[rSCAN] AlGa3B2P6 [Pm], neutral P-on-Ga antisite (site 3 of 3), 24-atom cell (remark: doubtful): total spin moment m_s of the cell = 0.141 μ_B, maximum site-projected spin moment = 0.038 μ_B